DFT results

When ZrMgN2 (space group P3m1) is calculated with r²SCAN, the magnetic moment is 0.00 μB/atom.

When GaRh3 (space group I4/mmm) is calculated with GGA-PBE, the magnetic moment is 0.00 μB/atom.

When Cs4AsI (space group I41/amd) is calculated with r2SCAN+rVV10, the magnetic moment is 0.00 μB/atom.

When TiTe (space group P6_3/mmc) is calculated with r²SCAN (remark: the magnetic order is undecided), the magnetic moment is 0.00 μB/atom.